formula & space group & case & functional & remark & result & experiment \\
\hline
Ru & Fm-3m & (111) surface, 4.3 Å film & RPBE & - & workfunction 4.87 eV & Ru (hcp, P63/mmc): work function 4.71 eV (298 K) \\
YB$_6$(111) surface & Pm$\bar{3}$m & 9.3 Å slab & r2SCAN & - & density of states N(E) averaged over approximately E$_F$ ± 0.2 eV 0.073 states/eV per atom & - \\
TaN & P-6m2 & (11-20) surface, 8.7 Å film & LDA & - & nearest-neighbor distance averaged over all atoms 2.126 Å; film thickness t from the outermost nuclear positions 7.088 Å; min. internuclear distance 2.030 Å & - \\
Ti$_2$Sb & I4/mmm & - & PBE & - & unit-cell edge length a 3.921 Å; c 14.83 Å; crystallographic density D$_x$ 6.336 g/cm³; nearest-neighbor distance averaged over all atoms 2.785 Å; min. internuclear distance 2.773 Å & - \\
ordered Hf$_{0.5}$Ti$_{0.5}$N & P4/mmm & - & PBEsol & - & density of states N(E) averaged over approximately E$_F$ ± 0.4 eV 0.388 states/eV per atom & - \\
C1b NiMnSb(110) surface & - & 6.2 Å slab & r2SCAN & - & density of states N(E) averaged over approximately E$_F$ ± 0.2 eV 0.295 states/eV per atom; spin polarization around the Fermi energy 50.63 %; highest spin moment of any atom 4.034 μ_B & - \\
SrPdCdGa$_2$(100) surface & P4/nmm & 8.8 Å slab & PET-OMat-S (machine-learned potential) & - & surface energy 0.70 J m-2 & - \\
PtPBr & P3m1 & neutral P vacancy, 27-atom cell & rev-vdW-DF2 & doubtful & density of states N(E) averaged over approximately E$_F$ ± 0.4 eV 0.368 states/eV per atom & - \\
ordered Mg$_{0.8}$Cd$_{0.2}$Ag(110) surface & P4/mmm & 4.8 Å slab & PBE & - & density of states N(E) averaged over approximately E$_F$ ± 0.2 eV 0.462 states/eV per atom & - \\
ordered Cd$_{0.75}$Zn$_{0.25}$Se$_{0.5}$Te$_{0.5}$ & Cmm2 & - & PBEsol & - & mean atomic volume 29.4 Å^3/atom & - \\
ordered Ge$_{0.25}$Sn$_{0.25}$Si$_{0.5}$O$_2$ & Immm & - & PBE & - & Sn–neighbour distance averaged over the 6 closest atoms 2.029 Å & - \\
ScNbN$_2$Br$_2$ & Pmm2 & 2D form, 1-layer-thick film & PBE+D3(BJ) & doubtful & E$_{vac}$ − E$_{CBM}$ 6.03 eV & - \\
LiAg$_2$Cd & Fm$\bar{3}$m & - & LDA & - & density of states N(E) averaged over approximately E$_F$ ± 0.4 eV 0.299 states/eV per atom & - \\
NiAs-type CrSb & P63/mmc & (10-10) surface, 13.5 Å film & MACE-MPA-0 (machine-learned potential) & - & surface energy 0.85 J m-2 & - \\
B$_2$PAs & P$\bar{4}$m2 & V$_{B}^{0}$ center, 32-atom cell, chemical potentials of the pure elements & SCAN & doubtful: it includes the strain energy of another functional's geometry & defect formation enthalpy ΔH$_f$ 3.44 eV & - \\
ScAuGe & F-43m & - & PBEsol & - & electron effective mass m* 0.63 m0 & - \\
Ta2NbN3 & - & (10-10) film, about 14 Å thick (on the ordered crystal's own axes), with P for the outermost N & RPBE & - & workfunction 4.79 eV & - \\
PtTe2 & - & sheet & HSE06 & - & E$_{vac}$ − E$_{CBM}$ 3.94 eV & - \\
InAu$_3$O$_2$ & Pmma & - & revPBE & - & density of states N(E) averaged over approximately E$_F$ ± 0.4 eV 0.179 states/eV per atom & - \\
CaZrCo$_4$Si$_4$ & C2/m & Si$_{Co}^{0}$ center (site 1 of 2), 30 atoms per supercell & PBEsol & - & average displacement of first-nearest-neighbor atoms away from the defect site 0.129 Å; maximum atomic displacement in the host lattice 0.142 Å & - \\
CSi$_7$ & Pm & - & PBE & - & density of states N(E) averaged over approximately E$_F$ ± 0.4 eV 0.058 states/eV per atom & - \\
AlScO$_3$ & R32 & - & SCAN & - & electron effective mass m* 1.93 m0 & - \\
FeSi-type OsSi(001) surface & P2$_1$3 & 4.8 Å slab & HSE06 & - & calculated band-gap energy 0.00 eV & bulk OsSi (cubic, P213): band gap 0.34 eV \\
ordered Mg$_{0.5}$Zn$_{0.5}$O(110) surface & P4/mmm & 6.4 Å slab & MACE-MPA-0+D3(BJ) (machine-learned potential) & - & surface energy 1.13 J m-2 & - \\
HfWCo$_2$Si$_2$ & Pmc2$_1$ & - & PBE & - & ΔE$_f$ -0.63 eV atom⁻¹ & - \\
GeBiSbTe4 & R3m & nanosheet, 1 layer & rVV10 & doubtful & E$_{vac}$ − E$_{CBM}$ 4.51 eV & - \\
ordered Sn$_{0.25}$Si$_{0.25}$Ge$_{0.5}$ & Pm & - & PBEsol & - & ΔE$_f$ 0.07 eV atom⁻¹ & - \\
ordered Si$_{1.5}$Ge$_{0.5}$C(100) surface & I$\bar{4}$m2 & 4.9 Å slab & MACE-MPA-0 (machine-learned potential) & - & surface energy 1.48 J m-2 & - \\
Au & Im$\bar{3}$m & - & optB88-vdW & doubtful & density of states N(E) averaged over approximately E$_F$ ± 0.2 eV 0.285 states/eV per atom & - \\
GeSi$_3$C$_3$Sn(11$\bar{2}$0) surface & R3m & 8.4 Å slab & PBE & - & E$_{vac}$ − E$_{CBM}$ 4.32 eV & - \\
CaMgF4 & Cmmm & Sb substituting for Mg, 1 in 4 & PBE & - & unit-cell edge length a 7.066 Å; length of lattice vector b 7.137 Å; c 3.487 Å; mean distance between the dopant and its 6 nearest neighbours 2.454 Å; ΔV$_{atom}$/V$_{atom}$ 6.154 % & - \\
Cd$_3$S$_2$Se & I$\bar{4}$m2 & - & MACE-MPA-0 (machine-learned potential) & - & mean atomic volume 27.5 Å^3/atom & - \\